DFT results

When a F–H defect pair (F(O)–Hᵢ) in sapphire (Al₂O₃) (charge 0, C1 symmetry, local vibrational mode: the 3rd highest of 3) is calculated with RPBE at r2SCAN's lattice, the harmonic vibrational frequency (80-site supercell, single k-point) is 1014 cm^-1.
When the band of the O-H stretch of weakly hydrogen-bonded OH bonded to Si (2 modes per cell) at the reacting site after the step O-H* + Si(nPr)Cl3 → O-SiCl3* + C3H8 on α-cristobalite SiO2(101) with 4.9 single silanols per nm² (1.6 nm² cell) is calculated with DFT (PBEsol) (remark: such values missed their lab check in r2SCAN+rVV10; the product may have lower forms), the harmonic freq. (intensity-weighted avg.) is 3566 cm^-1.
When a vacancy–H defect pair (V(B)–Hᵢ) in h-BN (at the measured lattice, charge -1, C2v symmetry, local vibrational mode: the only one, mainly a stretch of N-H) is calculated with DFT (PBEsol), the wave number within the harmonic approximation is 3080 cm^-1.
When the band of the C-H stretch of CH2 bonded to C and N (the higher in wavenumber of 2 such; 3 modes per cell) at the reacting site after the step Si-H* + Hf(NEtMe)4 → Si-Hf(NEtMe)3* + HNEtMe on Si(111) with each topmost Si atom capped by a single H (lateral cell size 1.2 nm²) is calculated with r2SCAN+rVV10 (remark: the product may have lower forms), the harmonic freq. (intensity-weighted avg.) is 3044 cm^-1, the anharmonic frequency (Morse estimate) is 2909 cm^-1 and the ω_harm (D in place of H) is 2249 cm^-1.
When a C–Lu defect pair (CO–LuHf) in monoclinic HfO₂ (charge +3, at a 3-fold site of O, C1 symmetry, local vibrational mode: the highest of 3) is calculated with DFT (r2SCAN) (remark: its lab check passed, but had no case like this; the structure may be metastable in r2SCAN), the wave number within the harmonic approximation is 1282 cm^-1, the harmonic vibrational wavenumber after ¹²C → ¹³C isotopic substitution of the defect's C is 1250 cm^-1 and the harmonic frequency ω with an O atom 1.31 Å away from the defect's C labeled as ¹⁸O instead of ¹⁶O is 1262 cm^-1.
We ran ωB97X-D3(BJ) on gaseous SiO(OH)⁺ (singlet, cation of: hydroxooxosilicon) and found that its harmonic wavenumber of normal mode 1 of 6 in order of increasing frequency is 246 cm^-1, its harmonic wavenumber of normal mode 2 of 6 in order of increasing frequency is 252 cm^-1, its harmonic wavenumber of normal mode 3 of 6 in order of increasing frequency is 397 cm^-1, its harmonic wavenumber of normal mode 4 of 6 in order of increasing frequency is 993 cm^-1, its harmonic wavenumber of normal mode 5 of 6 in order of increasing frequency is 1478 cm^-1 and its harmonic wavenumber of normal mode 6 of 6 in order of increasing frequency is 3791 cm^-1.
When a B–F defect pair (BSi–FC) in 4H-SiC (4H polytype, charge 0, Cs symmetry, local vibrational mode: the highest of 2, mostly of atoms other than the defect's B and F, in a phonon gap) is calculated with PBEsol at r2SCAN's lattice (remark: its lab check passed, but had no case like this), the wave number within the harmonic approximation is 708 cm^-1.
When interstitial C in diamond-cubic Ge (Fd-3m) (at the measured lattice, charge 0, Cs symmetry, local vibrational mode: the highest of 3, mainly a stretch of Ge-C) is calculated with hybrid DFT (HSE06) (remark: the ground state's spin is unsure), the harmonic vibrational frequency (64-site supercell, single k-point) is 775 cm^-1.